Simulation summary

We ran PET-OMat-S (machine-learned potential) on Sn3Ge3N8 (R3) and found that its Voigt–Reuss–Hill shear modulus is 56.47 GPa, its VRH Young's modulus is 146.8 GPa, its stiffness matrix element C11 is 203.5 GPa, its stiffness matrix element C12 is 72.64 GPa, its stiffness matrix element C13 is 72.54 GPa and its stiffness matrix element C33 is 263.4 GPa.
When Al$_2$SeS (R3m) is calculated with r²SCAN+rVV10, the reciprocal of the direction-averaged inverse hole effective mass is 0.582 m₀.